DFT-r2SCAN predicts that cubic gallium monoarsenide has a Vickers hardness (empirical model) of 7.202 GPa, a longitudinal wave speed c_L in a polycrystal of 5.074 km s⁻¹, a shear sound speed (polycrystalline) of 3.006 km s⁻¹ and a Debye temperature Θ_D from the average sound velocity of 349.8 K. In experiments on GaAs (F-43m), the microindentation hardness is 721 kgf/mm² (zinc blende, 20 g load, PMT-3 microhardness tester), the longitudinal speed of sound is 5.2 km/s (293 K), the transverse speed of sound is 3.35 km/s (300 K) and the Debye temperature is 362 K (273.2 K, calorimetric).